DFT results

| formula | space group | case | method | remark | result |
|---|---|---|---|---|---|
| amorphous HfO2 with 6.7 OH per nm² | - | Cl atom (bonded to Hf of the surface) of reacted SiH3Cl (split into SiH3 (on O) and Cl (on Hf)), coverage 0.84 per nm² | r2SCAN ΔSCF on r2SCAN+rVV10 geometries | not checked against measurements; one small patch, and a learned potential made the glass; other products may be lower | Cl 2p3/2 core-electron binding energy shift (ΔCEBE) relative to Cl bound to Si in an isolated SiH3Cl molecule -3.47 eV; initial-state contribution to the chlorine 2p3/2 chemical shift from chlorine bonded to silicon in SiH3Cl vapour -1.88 eV; final-state effect on the Cl 2p3/2 core-electron binding energy shift from Cl bonded to Si in gaseous SiH3Cl -1.59 eV |
| alpha-quartz SiO2 | P3_221, trigonal | C-on-O substitution neighboring a Ga-on-Si substitution, ground-state structure at each charge state q | HSE06 hybrid DFT | the pair may not be bound; the supercell may bias an open shell's anisotropy; depends on the cell's size; not checked against measurements | ε(-1/-2) − E_VBM at ΔV/V = -1.5% (hydrostatic) 5.978 eV; ε(-1/-2) − E_VBM at ΔV/V = +1.5% (hydrostatic) 6.124 eV; thermodynamic transition level ε(-1/-2) relative to the valence band maximum under -2% biaxial strain in the (001) plane 5.954 eV; (-1/-2) charge transition level above the VBM at -1% strain under uniaxial stress along [100], most favorable defect orientation 5.999 eV; (-1/-2) charge transition level above the VBM at +1% strain under uniaxial stress along [100], most favorable defect orientation 6.025 eV |